HSE06+BSE gives nitrogen in C222_1, #20 (pressurized to 1.5 GPa) an exciton binding energy (lowest direct state) of 5.668 eV, a spectral position of the lowest-energy bright exciton of 7.623 eV, a strong-absorption onset (α = 10 μm⁻¹) of 7.579 eV, an optical reflectance for 589 nm light of 3.577 % and a refractive index at 589 nm of 1.466. In the lab, N2 (solid) at ambient pressure shows a refractive index of 1.22 (4 K).
G0W0+BSE predicts that C4H12I4N2 in P-1, #2 (pressurized to 3 GPa) has an exciton binding energy (lowest direct state) of 0.925 eV, a spectral position of the lowest-energy bright exciton of 2.881 eV and an index of refraction n at a wavelength of 589 nm accounting for electron-hole attraction of 2.337.
HSE06+BSE gives C4H5IN2O in P-1, #2 (pressurized to 8 GPa) an exciton binding energy (lowest direct state) of 0.760 eV, a spectral position of the lowest-energy bright exciton of 3.557 eV and an index of refraction n at a wavelength of 589 nm accounting for electron-hole attraction of 2.150.
HSE06+BSE gives strontium hexafluorozirconate in Fm-3m, #225 an exciton binding energy (lowest direct state) of 3.903 eV, a spectral position of the lowest-energy bright exciton of 6.085 eV and an index of refraction n at a wavelength of 589 nm accounting for electron-hole attraction of 1.443.
HSE06+BSE gives moganite (silica) (under biaxial strain of +0.8% in the (010) plane) an exciton binding energy (lowest direct state) of 1.129 eV and an index of refraction n at a wavelength of 589 nm accounting for electron-hole attraction of 1.596. Experiment gives unstrained SiO2 (amorphous, fused silica) a refractive index of 1.45 (visible). Experiment gives unstrained SiO2 (α-quartz, P3121) an exciton binding energy of 0.6 eV (single crystal, approximate, absorption edge minus first exciton peak).
HSE06+BSE predicts that Cl4H2Si2 in P2_1/c, #14 (uniaxial [001] strain of +1.5%) has an exciton binding energy (lowest direct state) of 1.732 eV and an index of refraction n at a wavelength of 589 nm accounting for electron-hole attraction of 1.830.
HSE06+BSE predicts that C2F2O4Xe in C2/m, #12 (pressurized to 3 GPa) has an exciton binding energy (lowest direct state) of 3.380 eV.
G0W0+BSE predicts that RbLiCrO4 in P63 has an exciton binding energy (lowest direct state) of 3.245 eV, a spectral position of the lowest-energy bright exciton of 3.830 eV and an index of refraction n at a wavelength of 589 nm accounting for electron-hole attraction of 1.657.
HSE06+BSE gives carbon tetrafluoride phase II (pressurized to 8 GPa) an exciton binding energy (lowest direct state) of 3.410 eV, a spectral position of the lowest-energy bright exciton of 10.43 eV and an index of refraction n at a wavelength of 589 nm accounting for electron-hole attraction of 1.429.
HSE06+BSE gives C10H8N2 in P21/c an exciton binding energy (lowest direct state) of 1.398 eV, a spectral position of the lowest-energy bright exciton of 2.828 eV and an index of refraction n at a wavelength of 589 nm accounting for electron-hole attraction of 1.925.
HSE06+BSE predicts that Ba2F6Mg in I4/mmm, #139 ([001]–[100] shear strain: +1.5%) has an exciton binding energy (lowest direct state) of 1.312 eV and an index of refraction n at a wavelength of 589 nm accounting for electron-hole attraction of 1.621.
HSE06+BSE gives xenon in P6_3/mmc, #194 (pressurized to 1.5 GPa) an exciton binding energy (lowest direct state) of 0.832 eV, a spectral position of the lowest-energy bright exciton of 6.656 eV and an index of refraction n at a wavelength of 589 nm accounting for electron-hole attraction of 1.758. Measurements on Xe (solid, Fm-3m) at ambient pressure find an exciton binding energy of 1 eV (Frenkel exciton, gap minus lowest exciton energy) and a refractive index of 1.485 (at 589 nm, 80 K).
HSE06+BSE predicts that C4H5N3O5 in P-1 (at 3 GPa) has an exciton binding energy (lowest direct state) of 2.420 eV and a spectral position of the lowest-energy bright exciton of 2.584 eV.
G0W0+BSE gives Li3NbO4 in I-43m an exciton binding energy (lowest direct state) of 1.326 eV, a spectral position of the lowest-energy bright exciton of 5.332 eV, a strong-absorption onset (α = 10 μm⁻¹) of 5.368 eV, an optical reflectance for 589 nm light of 10.57 % and a refractive index at 589 nm of 1.963.
G0W0+BSE gives F5Na in I4_1/amd, #141 (pressurized to 20 GPa) (remark: doubtful: the k-mesh, or the interpolation on it, may be too coarse) an exciton binding energy (lowest direct state) of 0.285 eV, a spectral position of the lowest-energy bright exciton of 1.752 eV and a strong-absorption onset (α = 10 μm⁻¹) of 1.521 eV.
HSE06+BSE predicts that C2H4N2O2 in P2_1/c, #14 (pressurized to 6 GPa) has an exciton binding energy (lowest direct state) of 1.190 eV and an index of refraction n at a wavelength of 589 nm accounting for electron-hole attraction of 1.913.